MACE-MPA-0 (machine-learned potential) gives TaSnSe2 (space group P-6m2, no. 187) an elastic stiffness constant C44 of 8.10 GPa and a Voigt-Reuss-Hill Poisson ratio ν_VRH of 0.335.
AM05 predicts that Ca2SF2 (space group P-3m1) (+4.5% shear strain between [0001] and [1-100]) (remark: without LO-TO splitting) has an ω_max(Γ) of 333 cm^-1.
MACE-MPA-0 (machine-learned potential) gives BaAuGe3 (space group I4mm, no. 107) a volume of 23.7 Å³/atom.
r2SCAN gives HfZrRe4 (space group F-43m) a density of states within about 0.2 eV of the Fermi energy of 1.008 states/eV per atom, a direction-averaged Drude plasma frequency of 5.651 eV and a ρ0λ averaged over transport directions of 7.287 10⁻¹⁶ Ω m².
vdW-DF-cx predicts that HfTiHg (space group P4/nmm) (on the lattice of HfTiAg) has a density of states within about 0.2 eV of the Fermi energy of 1.037 states/eV per atom.
PBEsol predicts that Cs2KRhCl6 (space group Fm-3m) (remark: without LO-TO splitting) has an ω_max(Γ) of 327 cm^-1.
mBJ gives Al6P3As2Sb (space group P-4m2, no. 115) a theoretical band gap of 1.24 eV.
PET-OMat-S (machine-learned potential) predicts that Cs2HgSe2 (space group I4/mmm) has a ΔHf of -0.91 eV atom⁻¹.